Formula & Space group & Method & ΔH$_f$ [eV atom⁻¹] \\
\hline
Rb$_2$Sb$_3$Te$_6$ & C2/m & r²SCAN+rVV10 & -0.4 \\
CrZrO$_4$ & C2/c & r²SCAN+U & -2.9 \\
NdPt$_2$B & P6$_2$22 & DFT (r2SCAN) & -1.0 \\
Ag$_2$CdGeSe$_4$ & I-4 & DFT (r2SCAN) & -0.4 \\